V<sub>3</sub>Ni<sub>2</sub> in I4/mmm, no. 139 by BLYP => ΔH<sub>f</sub> -0.2 eV per atom
MgB<sub>2</sub>C<sub>2</sub> in I4/mcm, no. 140 by r2SCAN => calculated density 2.557 g/cm^3, mean nearest-neighbor separation 1.717 Å, unit cell dimension a 5.265 Å, cell length c 6.554 Å, mean Mg-site bond distance (CN = 16) 2.593 Å